Calculated properties

Formula, Space group, Theory, E_f [eV atom⁻¹]
Na₂SrSiS₃Se, Cm, PET-MAD-S 1.6 (machine-learned potential), -1.5
CaCoRuGe2, I-4m2, optB88-vdW, -0.5